Computed values

GGA-PBEsol gives Y₂InGa₃N₆ (space group P31m) an alloy formation enthalpy from the P3m1 parent compounds InGaN₂ and YGaN₂ of 0.926 meV atom⁻¹.